## bare GaN(10-10), reaction AlMe3 → AlMe2* + Me* (dissociative adsorption), simulation cell of area 0.99 nm²
r2SCAN+rVV10 results
remark: charges from the smooth valence density
q_Bader of the atoms that came from the gas, with the products adsorbed: 0.34 e

## bare InAs(110) slab, etch step CH2F2(g) → CH2F (on 1 As) + F (on 1 In) (CH2F2 breaking its C-F bond), in-plane cell area of 1.57 nm²
r2SCAN+rVV10 results
remark: charges from the smooth valence density
total Bader charge of the gas-derived atoms at the transition state: -0.28 e
Σq_Bader (gas-derived atoms, products adsorbed): -0.92 e

## bare AlAs(110), reaction GaCl3(g) → GaCl2* + Cl* (dissociative adsorption; GaCl2 goes to the As atom and Cl to the Al atom) at two bonded surface atoms (bare Al and bare As), simulation cell of area 1.36 nm²
r2SCAN+rVV10 results
remark: the saddle may be that of another motion; charges from the smooth valence density
total Bader charge of the atoms that came from the gas, at the transition state: -0.90 e

## m-ZrO2(-111) surface, adsorbate-free, reaction SiH2Cl2 → SiH2Cl* + Cl* (dissociative adsorption), simulation cell of area 1.33 nm²
r2SCAN+rVV10 results
remark: charges from the smooth valence density
q_Bader of the atoms that came from the gas, with the products adsorbed: 0.11 e

## bare α-Al2O3(0001), reaction Ta(NMe2)5 → Ta(NMe2)4* + NMe2* (dissociative adsorption), 1.37 nm² cell
r2SCAN+rVV10 results
remark: charges from the smooth valence density
q_Bader of the atoms that came from the gas, with the products adsorbed: -0.15 e

## clean GaP(110), reaction Zn(C2H5)2(g) → ZnC2H5* + C2H5* (dissociative adsorption; ZnC2H5 goes to the P atom and C2H5 to the Ga atom) at two bonded surface atoms (bare Ga and bare P), 1.25 nm² cell
r2SCAN+rVV10 results
remark: charges from the smooth valence density
q_Bader of the atoms that came from the gas, with the products adsorbed: 0.04 e